{"formula": "Hf4MnSb2", "sg": "I4/mcm, #140", "xc": "r²SCAN", "net moment [μB/atom]": 0.00}
{"formula": "Sr2Ca3O5", "sg": "P-3m1", "xc": "r²SCAN", "net moment [μB/atom]": 0.00}
{"formula": "Mg3Sr4", "sg": "I4/mmm, #139", "xc": "r²SCAN", "net moment [μB/atom]": 0.00}
{"formula": "Ag3CuHf2O6", "sg": "P6_3, #173", "xc": "r²SCAN", "net moment [μB/atom]": 0.00}
{"formula": "CuGaGeP3", "sg": "C2221", "xc": "r2SCAN+rVV10", "net moment [μB/atom]": 0.00}
{"formula": "B6GaMn22", "sg": "F-43m, #216", "xc": "r²SCAN", "net moment [μB/atom]": 0.02}
{"formula": "Pt5Cd4In8", "sg": "Amm2", "xc": "r²SCAN", "net moment [μB/atom]": 0.00}
{"formula": "Br6ClCsMo2", "sg": "I4_1/amd, #141", "xc": "r2SCAN+U", "net moment [μB/atom]": 0.00}
{"formula": "C2CdTi3", "sg": "R-3m, #166", "xc": "r²SCAN", "net moment [μB/atom]": 0.00}
{"formula": "LiFe3Hf2V2O12", "sg": "R3", "xc": "r2SCAN+U", "net moment [μB/atom]": 0.55}
{"formula": "NSc3", "sg": "C2/m, #12", "xc": "r²SCAN", "remark": "the magnetic order is undecided", "net moment [μB/atom]": 0.18}
{"formula": "GeNbO4", "sg": "I4_1md, #109", "xc": "r²SCAN", "net moment [μB/atom]": 0.00}